Simulation summary

r²SCAN gives NbVWMo$_3$ (#11) an EFG V$_{zz}$ (Nb) of 1.04 ×10²¹ V/m², a Nb-site field-gradient asymmetry parameter of 0.23, a magnitude of the Nb quadrupole coupling constant of 8.05 MHz, a highest pure quadrupole resonance frequency of niobium of 1.34 MHz, an EFG V$_{zz}$ (V) of 0.56 ×10²¹ V/m² and a V-site field-gradient asymmetry parameter of 0.37. r2SCAN+rVV10 predicts that KTlRuBr6 (#163) has an EFG V$_{zz}$ (K) of -0.70 ×10²¹ V/m², a K-site field-gradient asymmetry parameter of 0.00, a magnitude of the K quadrupole coupling constant of 1.01 MHz, a highest pure quadrupole resonance frequency of potassium of 0.507 MHz, an EFG V$_{zz}$ (Tl) of 9.88 ×10²¹ V/m² and a Tl-site field-gradient asymmetry parameter of 0.00. r²SCAN predicts that BaAl$_2$TiO$_6$ (#15) has an EFG V$_{zz}$ (Ba) of 15.0 ×10²¹ V/m², a Ba-site field-gradient asymmetry parameter of 0.06, a magnitude of the Ba quadrupole coupling constant of 85.4 MHz, a highest pure quadrupole resonance frequency of barium of 42.7 MHz, an EFG V$_{zz}$ (Al) of 0.73 ×10²¹ V/m² and an Al-site field-gradient asymmetry parameter of 0.50. r²SCAN predicts that SrTiPd$_6$ (#123) has an EFG V$_{zz}$ (Sr) of -0.28 ×10²¹ V/m², a Sr-site field-gradient asymmetry parameter of 0.00, a magnitude of the Sr quadrupole coupling constant of 2.03 MHz, a highest pure quadrupole resonance frequency of strontium of 0.339 MHz, an EFG V$_{zz}$ (Ti) of -0.24 ×10²¹ V/m² and a Ti-site field-gradient asymmetry parameter of 0.00.